{"compound": "In2GaSe4", "system": "sheet, two layers, parallel, Se over In", "method": "rev-vdW-DF2", "density of states within about 0.2 eV of the Fermi level [states/eV per atom]": 0.444}
{"compound": "PbBrCl", "space_group": "Cmmm, no. 65", "system": "(1+1) SL", "method": "PBEsol", "volume [Å³ per atom]": 34.7}
{"compound": "YAlO3", "space_group": "R-3c, no. 167", "method": "PBE", "calculated band gap [eV]": 5.08}
{"compound": "MnCrN2F2", "space_group": "Cmm2, no. 35", "system": "(2+2) SL", "method": "PBEsol", "net magnetic moment [μB per atom]": 0.83}
{"compound": "VTiC2", "space_group": "R-3m", "method": "PBE", "formation energy [eV per atom]": -0.71}
{"compound": "Ir2Cu3Ni3", "space_group": "P2/m", "system": "1 + 1 superlattice", "method": "r²SCAN+rVV10", "remark": "doubtful: it includes the strain energy of another functional's geometry", "formation energy [eV per atom]": 0.13}
{"compound": "SrCaFe2O4", "space_group": "P4/mmm", "system": "2 + 2 superlattice", "method": "PBEsol", "net magnetic moment [μB per atom]": 0.72}
{"compound": "RuPtNi2Ge4", "space_group": "Pm", "method": "PBEsol", "lattice constant a [Å]": 5.370, "lattice constant b [Å]": 3.545, "lattice constant c [Å]": 6.073, "density [g/cm³]": 10.11, "mean distance to the nearest neighbour [Å]": 2.406, "β of the conventional cell [°]": 90.34}
{"compound": "BaSrZrSnO6", "space_group": "P4mm", "system": "1 + 1 superlattice", "method": "HSE06@PBE", "calculated band gap [eV]": 4.21}
{"compound": "CdMgZn2S4", "space_group": "P-42m, no. 111", "method": "PET-MAD-S 1.6 (machine-learned potential)", "elastic constant C44 [GPa]": 34.66, "highest zone-centre vibration of the computed cell [cm⁻¹]": 358.5, "Poisson's ratio (Hill average)": 0.335, "longitudinal speed of sound in a polycrystal [km/s]": 5.136, "transverse speed of sound in a polycrystal [km/s]": 2.561, "elastic Debye temperature [K]": 306.9}
{"compound": "Sb2SeTe2", "system": "sheet, two layers, turned 180°, Te over Se", "method": "PBE+D3(BJ)", "calculated band gap [eV]": 0.33}
{"compound": "MoSe2", "system": "sheet", "method": "PBE+D3(BJ)", "lattice constant a [Å]": 3.283, "mean distance to the nearest neighbour [Å]": 2.531, "height between the outermost atoms [Å]": 3.354}
{"compound": "TaNbSi2C4", "space_group": "P3m1, no. 156", "system": "(2+2) SL", "method": "rSCAN", "density of states within about 0.4 eV of the Fermi level [states/eV per atom]": 0.342}
{"compound": "MnFeNi2Ge2", "space_group": "P-6m2, no. 187", "system": "(2+2) SL", "method": "PET-OMat-S (machine-learned potential)", "bulk modulus [GPa]": 131}
{"compound": "YAuSn", "space_group": "P63mc, no. 186", "method": "PBEsol", "remark": "doubtful", "density of states within about 0.4 eV of the Fermi level [states/eV per atom]": 0.173}
{"compound": "CsVI3", "space_group": "P63/mmc, no. 194", "method": "r2SCAN", "net magnetic moment [μB per atom]": 0.60}